Calculated properties

crystal	space group	system	theory	AMSET input static dielectric constant ε0	polar phonon effective energy ħω_eff [meV]
Bi₄O₈TeY₂	P4/mmm	temperature: 900, bands: hse06, carriers: electrons, doping: 19	phonons at Γ and the response to a field (r²SCAN)	29.2	36
BaHgGeSe4	Ama2	-	phonons at Γ and the response to a field (r²SCAN+rVV10)	12.8	12
HgTe₆	C2	-	phonons at Γ and the response to a field (r²SCAN+rVV10)	38.6	11
Ga₁₂K₄P₁₀Zn	I4̄3m	temperature: 900, bands: hse06, carriers: electrons, doping: 19	phonons at Γ and the response to a field (r²SCAN)	14.8	27
Pb4S7	C2	temperature: 300, bands: hse06, carriers: holes, doping: 19	phonons at Γ and the response to a field (r²SCAN+rVV10)	37.3	25
Rb2GaAlSn4	P21	temperature: 900, bands: hse06, carriers: electrons, doping: 19	phonons at Γ and the response to a field (r²SCAN)	21.7	6
AgCuZn2Au2Si2Te8	P2	-	phonons at Γ and the response to a field (r²SCAN)	14.7	13
AsInNaSb₃	Pnma	temperature: 300, bands: hse06, carriers: electrons, doping: 19	phonons at Γ and the response to a field (r²SCAN)	17.8	13
HgAl2SiSb4	I-42m	temperature: 600, bands: hse06, carriers: electrons, doping: 19	phonons at Γ and the response to a field (r²SCAN)	16.0	16
BiSe₃Si	R3̄	temperature: 600, bands: hse06, carriers: electrons, doping: 19	phonons at Γ and the response to a field (r²SCAN+rVV10)	21.6	20
AgCu₃O₂	R3̄m	temperature: 900, bands: hse06, carriers: electrons, doping: 19	phonons at Γ and the response to a field (r²SCAN+U)	8.4	24
CdCu₂S₂SiTe₂	C2	-	phonons at Γ and the response to a field (r²SCAN)	11.4	24
Cu₂O₂RbTl	P4̄m2	temperature: 300, bands: hse06, carriers: holes, doping: 19	phonons at Γ and the response to a field (r²SCAN+U)	8.6	23
Co₂Cu₂Hf₃Sb₄	P4̄m2	temperature: 300, bands: hse06, carriers: electrons, doping: 19	phonons at Γ and the response to a field (r²SCAN)	24.2	30
Cs₂NiO₄	Pnma	temperature: 600, bands: hse06, carriers: holes, doping: 19	phonons at Γ and the response to a field (r²SCAN+U)	7.8	20
K2Na2InAl3Bi4Sb12	Pm	temperature: 600, bands: hse06, carriers: electrons, doping: 19	phonons at Γ and the response to a field (r²SCAN+rVV10)	16.7	14
GeO₃Zn ilmenite	-	temperature: 300, bands: hse06, carriers: electrons, doping: 19	phonons at Γ and the response to a field (r²SCAN)	14.1	67
Cs2NaNi3RhTe6	R-3m	temperature: 300, bands: hse06, carriers: holes, doping: 19	phonons at Γ and the response to a field (r²SCAN+rVV10)	15.3	11
AgCuZnSiTe4	I-4	temperature: 900, bands: hse06, carriers: holes, doping: 19	phonons at Γ and the response to a field (r²SCAN+rVV10)	11.6	24
Cd₂Sb₂Sr	P3̄m1	temperature: 600, bands: hse06, carriers: holes, doping: 19	phonons at Γ and the response to a field (r²SCAN+rVV10)	20.4	20
GaInTe₂	R3m	temperature: 600, bands: hse06, carriers: electrons, doping: 19	phonons at Γ and the response to a field (r²SCAN+rVV10)	10.6	22
AsInSeSn	R3m	temperature: 300, bands: hse06, carriers: electrons, doping: 19	phonons at Γ and the response to a field (r²SCAN+rVV10)	12.2	24
Mg4GeO6	R-3m	temperature: 300, bands: hse06, carriers: electrons, doping: 19	phonons at Γ and the response to a field (r²SCAN)	13.0	54
Ag2MgSiSe4	I-42m	-	phonons at Γ and the response to a field (r²SCAN+rVV10)	8.5	32